Simulation summary

[DFT (PBEsol)] zinc diselenite [Pbcn, No. 60]: ΔH_f = -1.00 eV/atom [experimental value: formation enthalpy = -888.3 kJ/mol (298 K, approximate, derived from dissolution enthalpy, acid solution calorimetry)]
[DFT (PBE)] VMnO3 [R32, No. 155] (remark: doubtful: it includes the strain energy of another functional's geometry): ΔH_f = -1.97 eV/atom
[MACE-MPA-0 (machine-learned potential)] AuGaSeTe [P4/mmm, No. 123]: ΔH_f = -0.18 eV/atom
[PBE+D3(BJ)] ZrSn3S2Se6 [P3m1]: ΔH_f = -0.66 eV/atom
[PET-OMat-S (machine-learned potential)] Ti2IrPdSi4 [Pm, No. 6]: ΔH_f = -0.53 eV/atom
[rev-vdW-DF2] VPtS4 [P2/m, No. 10]: ΔH_f = -0.65 eV/atom
[DFT-LDA] HgGeSbBi [R3m, No. 160]: ΔH_f = 0.24 eV/atom
[rev-vdW-DF2] Al3B3N5P [P-6m2, No. 187]: ΔH_f = -0.41 eV/atom